Simulation summary

Q: What does r2SCAN meta-GGA give for W-for-Ga substitution with extra F near the interface of a-SiO2 capping a-InGaZnO4 (model 2) (6.8 Å deep in a-InGaZnO4, measured from interface 1) (remark: one site in one model; includes a wider rearrangement of the stack; not checked against measurements)?
A: The binding energy of F relative to a free F atom (positive if bound), Fermi level at the VBM of amorphous InGaZnO4 is 2.65 eV, the F binding energy with E_F at midgap of a-InGaZnO4 (free-atom reference, positive = bound) is 3.41 eV and the E_b(F) at E_F = E_C of a-InGaZnO4 (vs. free F atom, E_b > 0 means bound) is 4.16 eV.

Q: What does HISS give for O vacancy with added F near the amorphous HfO2/amorphous InGa3Zn2O8 interface (1.0 Å deep in a-HfO2, measured from interface 1) (remark: one site in one model; includes a wider rearrangement of the stack; not checked against measurements)?
A: The detachment energy of fluorine as a free atom, with the charge state staying at +1 is 7.17 eV.

Task: estimate the r2SCAN meta-GGA result for an N vacancy with added F near the interface of Al2O3 on GaN(0001) (1.5 Å inside GaN from interface 1, Al2O3/GaN on the (0001) Ga face) (remark: one site in one model; not checked against measurements).
Answer: detachment energy of fluorine as a free atom, with the charge state staying at 0 5.13 eV

Task: estimate the r2SCAN meta-GGA result for a regular C-C bond with added F near the interface of SiO2 on the polar faces of 4H-SiC (model 4) (1.1 Å into the 4H-SiC from interface 1, the Si face, (0001), of 4H-SiC against SiO2) (remark: one site in one model; the passivant doesn't stay bonded at the defect; not checked against measurements).
Answer: detachment energy of fluorine as a free atom, with the charge state staying at -1 5.49 eV, F binding energy relative to the gas-phase atom (positive when bound, E_F midway between the VBM and CBM of 4H-SiC) 3.04 eV and BE w.r.t. free F atom (positive = bound, E_F at 4H-SiC CB edge) 4.34 eV

Task: estimate the r2SCAN meta-GGA result for O vacancy with added F near the amorphous Al2O3/amorphous InGaZnO4 interface (1.4 Å deep in a-Al2O3, measured from interface 2) (remark: one site in one model; not checked against measurements).
Answer: detachment energy of fluorine as a free atom, with the charge state staying at +1 7.64 eV

Task: estimate the HSE06 hybrid DFT result for O vacancy with added F near the amorphous HfO2/amorphous In2O3 interface (2.0 Å deep in a-HfO2, measured from interface 1) (remark: one site in one model; a lower structure may be missing; not checked against measurements).
Answer: binding energy of F relative to a free F atom (positive if bound), Fermi level at the VBM of amorphous In2O3 2.70 eV, F binding energy with E_F at midgap of a-In2O3 (free-atom reference, positive = bound) 3.71 eV and E_b(F) at E_F = E_C of a-In2O3 (vs. free F atom, E_b > 0 means bound) 4.73 eV

Q: What does r2SCAN meta-GGA give for an O vacancy with added F near the interface of Al2O3 on Al0.25Ga0.75N(0001) (0.8 Å deep in a-Al2O3 on Ga-face Al0.25Ga0.75N (0001), interface 1) (remark: one site in one model; not checked against measurements)?
A: The detachment energy of fluorine as a free atom, with the charge state staying at +1 is 6.67 eV and the fluorine binding energy referenced to the isolated atom in the n-type limit (Fermi energy at the CBM of Al0.25Ga0.75N, positive if favorable) is 5.52 eV.

Q: What does HSE06 hybrid DFT give for a Ge dangling bond (backed by two Ge and one O) with added F near the interface of GeO2 on Ge(001) (0.8 Å into the Ge from interface 1) (remark: one site in one model; the site was built around H, so may be tight; a lower structure may be missing; not checked against measurements)?
A: The detachment energy of fluorine as a free atom, with the charge state staying at 0 is 4.52 eV, the E_bind (isolated F atom reference, E_F = E_VBM(Ge), > 0 if bound) is 4.52 eV, the binding energy relative to an isolated F atom with the Fermi level at Ge midgap (positive = bound) is 4.44 eV and the binding energy E_b with respect to a free F atom (E_F at the Ge CBM, E_b > 0 if bound) is 4.10 eV.

Task: estimate the HISS result for a Si dangling bond (backed by two O and one Si) with added F near the interface of SiO2 on Si(111) (1.4 Å deep in a-SiO2, measured from interface 1) (remark: one site in one model; the site was built around H, so may be tight; a lower structure may be missing; not checked against measurements).
Answer: detachment energy of fluorine as a free atom, with the charge state staying at 0 6.74 eV, E_bind (isolated F atom reference, E_F = E_VBM(Si), > 0 if bound) 5.95 eV, binding energy relative to an isolated F atom with the Fermi level at Si midgap (positive = bound) 6.65 eV and binding energy E_b with respect to a free F atom (E_F at the Si CBM, E_b > 0 if bound) 6.74 eV

Q: What does HSE06 hybrid DFT give for a Si dangling bond (backed by two O and one Ge) with added F near the interface of SiO2 on Ge(001) (1.1 Å deep in a-SiO2, measured from interface 2) (remark: one site in one model; the site was built around H, so may be tight; a lower structure may be missing; not checked against measurements)?
A: The E_bind (isolated F atom reference, E_F = E_VBM(Ge), > 0 if bound) is 5.20 eV, the binding energy relative to an isolated F atom with the Fermi level at Ge midgap (positive = bound) is 5.54 eV and the binding energy E_b with respect to a free F atom (E_F at the Ge CBM, E_b > 0 if bound) is 5.87 eV.

Task: estimate the r2SCAN meta-GGA result for the oxygen vacancy after F addition in the near-interface region of Al2O3 (amorphous) on In2O3(001) (bixbyite) (4.7 Å away from interface 1, within the bixbyite In2O3) (remark: one site in one model; not checked against measurements).
Answer: detachment energy of fluorine as a free atom, with the charge state staying at +1 6.03 eV, binding energy with respect to free atomic fluorine (positive if bound) for E_F at the valence band edge of bixbyite-type In2O3 4.28 eV, binding energy with respect to free atomic fluorine for a mid-gap Fermi level in bixbyite-type In2O3 (positive means favourable) 5.11 eV and E_bind(F) (isolated-atom reference, exothermic positive, E_F = E_CBM of bixbyite In2O3) 5.95 eV

Task: estimate the r2SCAN meta-GGA result for an O vacancy with added F near the interface of orthorhombic Hf0.5Zr0.5O2(100) on amorphous SiO2 (0.3 Å into the orthorhombic Hf0.5Zr0.5O2 from interface 1) (remark: one site in one model; not checked against measurements).
Answer: detachment energy of fluorine as a free atom, with the charge state staying at +1 7.05 eV, detachment energy of fluorine as a free atom, with the charge state staying at 0 4.14 eV, binding energy (positive if bound) relative to a free F atom (Fermi level at the VBM of orthorhombic Hf0.5Zr0.5O2) 3.28 eV, binding energy (positive if bound) relative to a free F atom (Fermi level at mid-gap of orthorhombic Hf0.5Zr0.5O2) 5.50 eV and binding energy (positive if bound) relative to a free F atom (Fermi level at the CBM of orthorhombic Hf0.5Zr0.5O2) 4.45 eV

Q: What does HISS give for a regular As-As bond with added F near the interface of Al2O3 on As-terminated In0.5Ga0.5As(001) (1.2 Å into the In0.5Ga0.5As from interface 1, the upper As-terminated (001) face of In0.5Ga0.5As against Al2O3) (remark: one site in one model; the passivant doesn't stay bonded at the defect; includes a wider rearrangement of the stack; not checked against measurements)?
A: The detachment energy of fluorine as a free atom, with the charge state staying at +1 is 4.41 eV, the detachment energy of fluorine as a free atom, with the charge state staying at 0 is 4.95 eV, the E_b vs. free F atom (E_F = E_V of In0.5Ga0.5As, positive when bound) is 4.88 eV, the F removal energy referenced to the free atom at E_F = (E_c + E_v)/2 of In0.5Ga0.5As (positive if bound) is 5.26 eV and the fluorine binding energy referenced to the isolated atom in the n-type limit (Fermi energy at the CBM of In0.5Ga0.5As, positive if favorable) is 5.68 eV.

Q: What does r2SCAN meta-GGA give for a Si dangling bond (backed by three Si, a centre of the Pb family) with added F near the interface of SiO2 on biaxially strained Si0.75Ge0.25(110) (in-plane lattice constant of Si) (in the Si0.75Ge0.25, 1.0 Å away from interface 1) (remark: one site in one model; the site was built around H, so may be tight; a lower structure may be missing; not checked against measurements)?
A: The detachment energy of fluorine as a free atom, with the charge state staying at 0 is 5.75 eV, the E_b vs. free F atom (E_F = E_V of Si0.75Ge0.25, positive when bound) is 5.75 eV, the F removal energy referenced to the free atom at E_F = (E_c + E_v)/2 of Si0.75Ge0.25 (positive if bound) is 5.75 eV and the fluorine binding energy referenced to the isolated atom in the n-type limit (Fermi energy at the CBM of Si0.75Ge0.25, positive if favorable) is 5.61 eV.

Task: estimate the HSE06 hybrid DFT result for a C dangling bond with three Si neighbors and an added F atom near the 4H-SiC(0001)/Al2O3 interface (distance from interface 2 1.0 Å, within 4H-SiC, (000-1) C-face in contact with Al2O3) (remark: one site in one model; the site was built around H, so may be tight; a lower structure may be missing; not checked against measurements).
Answer: detachment energy of fluorine as a free atom, with the charge state staying at 0 4.05 eV, E_bind relative to an isolated F atom (Fermi energy at the 4H-SiC VBM, positive for exothermic binding) 4.05 eV, F binding energy relative to the gas-phase atom (positive when bound, E_F midway between the VBM and CBM of 4H-SiC) 5.05 eV and BE w.r.t. free F atom (positive = bound, E_F at 4H-SiC CB edge) 6.61 eV

Q: What does r2SCAN+rVV10 give for an O vacancy with added F near the interface of amorphous HfO2 on monolayer WSe2 (2.0 Å into the amorphous HfO2 from interface 1) (remark: one site in one model; includes a wider rearrangement of the stack; not checked against measurements)?
A: The detachment energy of fluorine as a free atom, with the charge state staying at +1 is 7.42 eV.